Calculated properties

We ran learned potential, on a structure that it relaxed and DFT didn't on a (001) slab of TiPt5Hg2 in I4/mmm (slab: large) and found that its H adsorption energy from a machine-learned potential (geometry optimized with that potential, not DFT) is -0.13 eV.

When ordered Ga0.25Al0.75P in P21/c is calculated with r²SCAN+rVV10, the formation enthalpy is -0.62 eV per atom.

When N-apatite (Gd5Si3O12N) is calculated with DFT-r2SCAN, the formation enthalpy is -3.34 eV per atom.

We ran DFT-r2SCAN on Ru3Zn2Si in P-3m1 and found that its magnetic moment per atom is 0.23 μB per atom.

We ran RPBE on a (10-11) slab of Ba2Pt3Ag8Cd6 in R-3m (remark: on (10−11), C next to Pt, O to Ba and Cd) and found that its dissociative adsorption barrier of gas-phase CO2 (RPBE) is 0.63 eV and its CO2 dissociation TS energy (RPBE) is 0.63 eV.

We ran DFT-r2SCAN on Co4AlGe3 in R3 and found that its rms Fermi velocity is 4.02 10⁵ m/s, its a-axis plasma frequency is 2.60 eV, its ħω_p,b is 2.60 eV and its unscreened plasma frequency along c is 2.87 eV.

When double perovskite Ba2CaOsO6 is calculated with DFT-PBEsol, the G is 61 GPa and the Young's modulus of elasticity is 157 GPa.

We ran r²SCAN+rVV10 on AlTa2CS2 in P63/mmc and found that its formation enthalpy is -0.76 eV per atom.

We ran HSEsol on Ba23HgSb8(BO3)8 in Cm and found that its volume is 24.1 Å³ per atom.

We ran r²SCANh on Ba7CuNb16O48 in Pm and found that its formation enthalpy is -3.03 eV per atom.

When Y6Mg22Zr in R3m is calculated with DFT-r2SCAN, the mass density is 2.66 g/cc, the decomposition energy ΔEd (compound minus competing phases) is 48 meV per atom, the cohesive energy of the solid is 2.39 eV per atom and the density of states at the Fermi level is 0.62 per eV per atom.

We ran r²SCAN+rVV10 on Hf2Tl2N in P-3m1 and found that its volume is 18.7 Å³ per atom.

When the Cu(i) defect in Mg2Sn3Se5S3 in P213 is calculated with r²SCAN+rVV10, the ΔV on adding one Cu atom is 10.0 Å³ and the change in total magnetic moment of the cell on adding one Cu atom is 0.00 Bohr magnetons.

We ran DFT-r2SCAN on Al2Ge3O9 in P-1 and found that its mass density is 5.41 g/cc and its cohesive energy of the solid is 5.50 eV per atom.

We ran DFT-r2SCAN on a (211) slab of Sc3Ni6Si2 in Im-3m (no spin) and found that its γ_surf is 2.20 J m-2.

We ran r²SCAN+rVV10 on LuCuS2 in C2/m and found that its formation enthalpy is -1.51 eV per atom.

We ran DFT-HSE06 on K7Ga9S16 in P-1 and found that its calculated band gap Eg is 3.47 eV.

As measured, PdSe (P42/m) has a density of 7.8 g/cm³. We ran DFT-r2SCAN on palladium monoselenide in P63/mmc and found that its mass density is 8.37 g/cc, its decomposition energy ΔEd (compound minus competing phases) is 90 meV per atom, its cohesive energy of the solid is 3.61 eV per atom and its density of states at the Fermi level is 0.46 per eV per atom.

We ran DFT-r2SCAN on Fe13Al in P4/mmm and found that its formation enthalpy is -0.04 eV per atom.

We ran DFT-r2SCAN on RbMgP in P4/nmm and found that its formation enthalpy is -0.78 eV per atom.

We ran DFT-r2SCAN on the (102) surface of MnSi2 in P4/mmm and found that its electron work function is 4.56 eV.

We ran an optimally tuned hybrid (PBE-based) on TlLaS2 in R-3m and found that its tuned short-range exact-exchange admixture is 26.3 % and its Wannier function spread (tuning orbital) is 3.59 Å².

When Mn3Nb7O14 in Cmcm is calculated with DFT-r2SCAN, the G is 68 GPa and the Young's modulus of elasticity is 177 GPa.

We ran DFT-r2SCAN on TbAgSe2 in Pnma and found that its bulk modulus B is 53 GPa.

When Mn2CoBe3 in P63/mmc is calculated with DFT-r2SCAN, the G is 122 GPa and the Young's modulus of elasticity is 276 GPa.

We ran DFT-r2SCAN on a (211) slab of SrSiP2 in I-42d and found that its γ_surf is 0.83 J m-2.

When AcCuBi2 in I4/mmm is calculated with r²SCAN+rVV10, the bulk modulus B is 61 GPa.

We ran DFT-r2SCAN on Ag3CdAl2 in P3m1 and found that its mass density is 7.83 g/cc, its cohesive energy of the solid is 2.81 eV per atom and its density of states at the Fermi level is 0.235 per eV per atom.

We ran DFT-r2SCAN on Ti3V3Ni16Si7 in Fmm2 and found that its maximum local magnetic moment is 1.71 Bohr magnetons, its μ_0M_s is 0.06 T, its magnitude of the spin polarisation of the Fermi-level density of states is 4 % and its energy of the lowest non-ferromagnetic order relative to the ferromagnetic state is -42 meV per magnetic atom.

When Ba7Ca8SnO16 in Pmn21 (compare: mixture) is calculated with DFT-PBEsol, the Eg (PBEsol) is 2.25 eV.

When V3ReC3 in I-43m is calculated with DFT-r2SCAN, the G is 184 GPa and the Young's modulus of elasticity is 454 GPa.

We ran DFT-r2SCAN on Zr3O3N2 in P-1 and found that its mass density is 5.07 g/cc, its decomposition energy ΔEd (compound minus competing phases) is 35 meV per atom and its cohesive energy of the solid is 7.28 eV per atom.